Computed values

formula & space group & case & theory & result & measured \\
\hline
Be$_{4}$Si$_{11}$H$_{21}$ & P$\bar{1}$ & - & an independent-particle absorption spectrum (r2SCAN, shifted to HSE06's gap) & birefringence Δn at 589 nm 0.529; index of refraction n for 589 nm light 2.08 & - \\
Y$_{3}$O$_{2}$NS & P6$_{3}$mc & - & HSE06 & magnetic moment 0.00 Bohr magnetons per atom & - \\
CuCmO$_{2}$ & R$\bar{3}$m & temperature: 300, grain: 50 & HSE06 & four-phonon scattering rate normalized to the total rate for heat-carrying phonons at 300 K (BTE at the HSE06 level) 14.9 %; Λ$_{50}$ at 300 K (phonon BTE, HSE06) 176.9 nm; fraction of bulk lattice thermal conductivity retained at a grain size of 50 nm at 300 K (HSE06) 34 % & - \\
Sn$_{2}$BNSe$_{2}$ & P2$_{1}$ & - & r2SCAN+rVV10 & magnetic moment 0.00 Bohr magnetons per atom & - \\
Zn$_{3}$BeAl$_{8}$O$_{16}$ & P$\bar{4}$m2 & - & r2SCAN & crystallographic density D$_{x}$ 4.41 g/cm3; energy relative to competing phases 23 meV per atom; atomization energy per atom 5.89 eV atom⁻¹ & - \\
InGeSiP & Pmn2$_{1}$ & - & r2SCAN+rVV10 & modulus of elasticity in shear 46 GPa; Young's modulus of elasticity 115 GPa & - \\
BeAl$_{2}$O$_{4}$ & Fd$\bar{3}$m & temperature: 300 & Boltzmann equation in PET-MAD, on a structure that the potential relaxed and DFT didn't & average lattice thermal conductivity at 300 K from the Boltzmann transport equation with a machine-learned potential 41.64 W/(m·K); lattice contribution to the thermal conductivity at 300 K, maximum over all directions (Boltzmann transport, machine-learnt potential) 41.64 W/(m·K); min. principal κ$_{L}$ (300 K, BTE, MLIP) 41.64 W/(m·K); MLIP-based Boltzmann-transport lattice thermal conductivity anisotropy (highest/lowest direction) at 300 K 1.00; Tr(κ$_{L}$)/3 of the isotope-pure crystal at 300 K from the phonon Boltzmann equation with an ML interatomic potential 41.74 W/(m·K); mean ratio of phonon linewidth to phonon frequency at 300 K from the Boltzmann equation with MLIP force constants 0.49 % & BeAl2O4 (Pnma): thermal conductivity = 23 W/(m K) (single crystal, undoped) \\
Mg$_{5}$In$_{2}$Ga(411) surface & I4/mcm & - & r2SCAN & surface energy γ 0.65 J m-2 & - \\